Simulation summary

DFT (r2SCAN) predicts that RuSi (space group Pm-3m) (under a constant hydrostatic pressure of 4 GPa, in tension along [100], other stresses relaxed, stress and strain counted from the hydrostatic state) (remark: past the first instability in r2SCAN) has a d_min(Ru–Ru) at peak stress (neighbor pairs of the unstrained lattice) of 2.82 Å, a longest Ru–Ru bond length at peak stress (bonds as defined in the unstrained crystal) of 3.22 Å, a d_min(Si–Si) at peak stress (neighbor pairs of the unstrained lattice) of 2.82 Å, a longest Si–Si bond length at peak stress (bonds as defined in the unstrained crystal) of 3.22 Å, a shortest interatomic distance d(Ru–Si) at the highest stress for pairs that were neighbours before straining of 2.56 Å and a max. Ru-Si interatomic distance at max. stress (zero-strain neighbor list) of 2.56 Å.
optB86b-vdW gives bilayer MoSSe with the Se–Se interface (S–Mo–Se/Se–Mo–S) and AbA BcB stacking (4 GPa pressure applied perpendicular to the layers, first letter is the lowest site, anion sites in capitals) (remark: not checked against measurements) a dipole potential step (upper vacuum relative to lower vacuum) of -77.7 mV, an interlayer shear mode of rigid layers of 29.6 1/cm, a rigid-layer compressional mode frequency of 51.0 1/cm, an energy separation of the two uppermost valence bands at the K point of 97 meV and a ⟨φ⟩_top − ⟨φ⟩_bottom (layer averages of the electrostatic potential at the atoms) of -71.8 mV.
CCSD(T)//ωB97X-D3(BJ) predicts that AlH(CH3)Cl + AlH3 → AlH2Cl + AlH2(CH3) (gas-phase ligand exchange) (remark: not checked against measurements) has a ΔH_rxn at 298 K of 4.8 kJ/mol.
DFT (r2SCAN) predicts that Pd_{Zr} in monoclinic ZrO2 (M_tot = 1 μ_B at q = -1, M_tot = 0 μ_B at q = -2, metastable state at q = -1) (remark: the carrier changes its orbital on the way; the host also self-traps holes; such barriers missed their lab check, and real ones can be far lower) has a Marcus barrier height for hole trapping at the defect with charge -2 of 0.01 eV.
r2SCAN+rVV10 gives the reaction Si-O + H2S → Si-SH + H-O of one molecule with one Si-O bond in low-k organosilicate glass (SiCOH) with a 1:3 CH3:Si ratio (Si30C10O55H30 supercell) (attack on Si bonded to 4 O, cleaving one typical 1.62 Å bond to O that bridges 2 Si at 137°) (remark: barely checked against measurements; the glass is a bond-switching model; probably about 0.2 eV too low, to judge by coupled cluster on molecules; the attacked bond doesn't fully break) an energy of the transition state with respect to the separated reactants (free molecule and glass) of 1.84 eV and a barrier height from the molecule's lowest-energy configuration adjacent to the bond of 1.93 eV.
ωB97M-V/SMD//B3LYP-D4 gives aqueous Ti-O scission with the HF/H3O⁺ pair as the etchant (TiF3-OTi(OH)3 cluster for TiO2) (with 3 extra waters treated explicitly, 1 mol L⁻¹ preassembled etchant, metal first coordinates the incoming group) (remark: this method missed its lab check; the metal has fewer neighbors than in many solids, so may react far more easily than its film; the metal may hold too few waters; ωB97M-V's barriers on metals are below measured ones; forms with a further bridge, which can be much lower, were left out) a ΔG‡ component at 25 °C from the electronic energy in vacuum of 74.2 kJ/mol, an implicit solvation contribution to the free energy barrier at 25 °C of -23.2 kJ/mol, a ΔZPE term of the free-energy barrier ΔG‡ at 25 °C of -1.1 kJ/mol, a thermal enthalpy contribution to the Gibbs free energy of activation at 25 °C of -1.2 kJ/mol and an entropic contribution (−TΔS‡) to the Gibbs free energy of activation at 25 °C of 1.2 kJ/mol.
rev-vdW-DF2 predicts that the Sc_Mo defect 0.6 Å beneath the Si-terminated (110) surface of Mo3Si (remark: this method missed its lab check on pure metals) has a substitutional formation energy E_form (Sc supplied by solid scandium, Mo removed to solid molybdenum) of -1.37 eV and a solute segregation energy (zero at the corresponding site 4.1 Å deep, negative where this site is more stable) of -1.26 eV.
PW6B95-D3(BJ)//ωB97X-D3(BJ) gives an intermediate of the gas-phase protolysis Pt(OH)F5 + H2O → Pt(OH)2F4 + HF (triplet, whose only reacting bonds are the old Pt-F and the new H-F) (remark: not checked against measurements; strong spin-orbit coupling is left out) a H_rel (298 K, separated reactants as zero) of 27.4 kJ/mol.
hybrid DFT (HSE06) gives the (H_{i}–H_{i}) defect complex in zinc-blende BN (charge +1, spin 1/2, about C3v symmetry, nucleus: H with 1 B at 1.31 Å, part of the defect and with the most spin) (remark: this charge is never the stable one) a ¹H isotropic hyperfine coupling constant of 885 MHz, a ¹H anisotropic hyperfine constant b (A∥ = a + 2b) of 28.0 MHz, a net unpaired spin inside the atomic Voronoi polyhedron of 0.337 electrons, an integrated s spin density inside the atomic PAW sphere of 0.219 electrons and an integrated p spin density inside the atomic PAW sphere of 0.014 electrons.
DFT (r2SCAN) gives an O atom (bonded to 1 In, 2 Ga and 1 Zn; 3.03 Å from the defect) at interstitial H (charge -1; as a hydroxyl; nearest metals Ga at 2.4 Å, Ga at 2.5 Å, Zn at 2.5 Å, In at 2.7 Å and In at 2.7 Å) in amorphous In-Ga-Zn-O (In:Ga:Zn = 3:2:1) (remark: not checked against measurements; a learned potential made the glass; it may ionize in a larger cell; metals trap two of the electrons, and in HSE06 such forms are almost never as stable as charge +1; without the cell's charged background, about 0.2 eV higher per unit of positive charge; with the core hole its sign may differ) an O 1s binding energy shift without final-state effects, relative to the O average in the defect-free film of 0.69 eV and an O 1s binding energy shift in the initial-state approximation, relative to the same atom without the defect of 0.06 eV.
hybrid DFT (HSE06) gives Ti on Mg's site next to a vacancy of Mg in MgO (space group Fm-3m) (in its lowest form at each charge) (remark: the supercell may bias an open shell's anisotropy; not checked against measurements) a Fermi level above EV at which the stable charge state changes between -1 and -2, for a hydrostatic volume change of -1.5% of 5.909 eV, a Fermi level above EV at which the stable charge state changes between -1 and -2, for a hydrostatic volume change of +1.5% of 5.759 eV, a defect level (-1/-2) above Ev with -2% biaxial strain in the (001) plane, in the energetically preferred orientation of 5.912 eV, a defect level (-1/-2) above Ev with +2% biaxial strain in the (001) plane, in the energetically preferred orientation of 5.688 eV, a (-1/-2) charge transition level above the VBM at -1% strain under uniaxial stress along [110], most favorable defect orientation of 5.829 eV and a (-1/-2) charge transition level above the VBM at +1% strain under uniaxial stress along [110], most favorable defect orientation of 5.760 eV.
LAK on r2SCAN geometries predicts that an In atom (bonded to 5 O and 1 H; to 5 O without the defect; 2.26 Å from the defect) at an O vacancy holding one H (charge +1; as H on metal; the missing O was bonded to 4 In; nearest metals In at 2.2 Å, In at 2.3 Å, In at 2.3 Å, In at 2.4 Å and In at 3.6 Å) in amorphous In-Ga oxide (In:Ga = 3:1) (remark: such values missed their lab check, which had only other elements; a learned potential made the glass) has a nuclear quadrupole interaction constant C_Q(¹¹⁵In) of -321 MHz.
r2SCAN+rVV10 gives the band of the antisymmetric Mo-F stretch of F bonded to Hf and Mo (one mode per cell) at the reacting site after the step MoF6 → MoF5* + F* on adsorbate-free monoclinic HfO2(-111) (1.3 nm² per periodic cell) (remark: such values missed their lab check in r2SCAN+rVV10; other bonds also changed, which the equation doesn't show; the product may have lower forms; less sure, as it couples to atoms that were held) a harmonic frequency of 407 1/cm.
DFT (r2SCAN) predicts that an O atom (bonded to 3 In; 3.96 Å from the defect) at an O vacancy (charge +2; the missing O was bonded to 4 In; nearest metals In at 2.2 Å, In at 2.2 Å, In at 2.4 Å, In at 2.4 Å and In at 3.0 Å) in In-Zn-O in the amorphous phase (In:Zn at. ratio 5:1) (remark: such values missed their lab check; a learned potential made the glass) has a ¹⁷O quadrupolar coupling constant C_Q of 5.99 MHz and an EFG asymmetry parameter η of 0.23.
RPBE//rev-vdW-DF2 predicts that the reaction NbI5* → NbI4* + I* on Si-terminated NbSi2(10-12) precovered with 3.3 N(CH3)2 per nm² (1.53 nm² cell) (remark: the barrier may be too high, as the path starts above the reactants' lowest state; the saddle has no imaginary mode on a rigid slab; the surface itself rearranges; the layer rearranges into a higher form than its reference, and a lower one may exist; the search may have missed a lower arrangement of the layer; the reactant is unbound in this method, so this means little) has an energy barrier for the surface reaction from the adsorbed initial state of 0.80 eV.
RPBE//rev-vdW-DF2 gives CH2 on Ir(111) at an initial Cp coverage of 1.9 nm⁻² (slab cell with a surface area of 1.61 nm²) (remark: the same calculation in rev-vdW-DF2 missed its lab check on clean surfaces; an adsorbed state may be short-lived; the layer has a lower arrangement that the search missed; the clean surface's cell may differ in width) an adsorption energy relative to that on the clean surface (positive = destabilized) of 0.17 eV.
one-shot HSE06 on r2SCAN+rVV10 orbitals and geometries predicts that a free-standing (0001) film of 7 cation layers cut from wurtzite (P63mc) AlN (2×2 cell, with 3 × (OH⁻ added on the positive face and H⁺ added on the negative face), doped with 1 In for Al per 33 Å² cell, dopants in the outermost cation layer at the polarization's negative face) (remark: not checked against measurements) has a solution energy (taking up wurtzite InN and giving off wurtzite AlN) of 0.681 eV per In.
TASK predicts that oxygen vacancy with incorporated hydrogen near the interface of amorphous HfO2 on amorphous SiO2, model 2 (distance from interface 1 into the amorphous HfO2: 0.3 Å) (remark: one site in one model; shallow levels aren't counted; the passivant doesn't stay bonded at the defect) has a lowest-formation-energy charge state with the Fermi level at the valence band edge of amorphous HfO2 of 3 e and a q(EF = E_CBM), a-HfO2 of -1 e.
r2SCAN+rVV10 predicts that Zn/Ge co-substituted wurtzite GaN with cation-site fractions of 12.5% Zn and 12.5% Ge (zero stress, one Ga36Zn6Ge6N48 SQS supercell, best unconstrained minimum-energy path found for switching 48 f.u.) (remark: not checked against measurements) has a polarization switching barrier of 110.7 meV per formula unit.
hybrid DFT (HSE06) gives the •GeO_3 dangling-bond defect in the near-interface region of a nitrided GeO2/Ge(001) stack (5.1 Å into the amorphous GeO2 from interface 1, total charge 0, reaction: Ge• + HF → Ge-F + H) (remark: one path at one site in one model; the released atom ends up bonded, not free; an end point may not be fully relaxed; more than one step, with one saddle converged; not checked against measurements) an activation energy of the forward reaction of 1.73 eV.
r2SCAN+rVV10 gives initially bare 4H-SiC(11-20), after adsorbing 3.7 S per nm² (1.07 nm² cell) (remark: this method missed its lab check on level shifts) a shift of the vacuum level from the unmodified surface, relative to the potential deep in the slab of -0.02 eV.
HISS gives the (Be_{Al}–V_{N}) defect complex in AlN (total spin moment of 0 μB in the 0 charge state and 1 μB in the -1 charge state) a mass-weighted displacement ΔQ between charge states 0 and -1 of 1.56 amu^½ Å and a maximum atomic displacement between charge states 0 and -1 of 0.15 Å.
DD-RSH-CAM gives Ag_{Mg} in ordered Mg0.5Zn0.5Se (space group P-4m2) (ordered phase of the alloy) (remark: less sure for a partly filled d or f shell; a charge may not be stable; a lower state may be missing; this method missed its lab check) a (2+/1+) defect level above the top of the valence band of 0.04 eV and a (2+/1+) defect level below the bottom of the conduction band of 3.71 eV.
HSE06 on r2SCAN geometries gives SiGe:Zn (F-43m, [Zn] = 1.5×10²¹ cm⁻³, 6.25% of the Ge sublattice) (ordered alloy, neutral dopants in a periodic supercell, undoped r2SCAN lattice parameters, without SOC) (remark: this method missed its lab check) a calculated ΔEg (undoped host, same hole density, jellium background) of 0.004 eV, an optical effective mass of the undoped host with the same number of holes in a jellium background of 0.387 m_e and an unscreened free-carrier plasma energy of the dopant-free host under p-type jellium doping to the same carrier concentration of 3.23 eV.